First-principles data

BAs (F-43m), Frank partial of vacancy type, Burgers vector 1/3⟨111⟩, line along ⟨110⟩, fault plane (111), lowest core structure found, dipole array with cores 14 Å apart | DFT (r2SCAN) (remark: not checked against measurements) | shortest B-As bond (at the As core): 2.00 Å | longest B-As bond (at the As core): 2.34 Å | shortest As-As bond (at the As core): 2.54 Å | longest As-As bond (at the As core): 2.71 Å